CrCo (No. 62), at 20 gigapascals; PBEsol; calculated band gap: 0.0 eV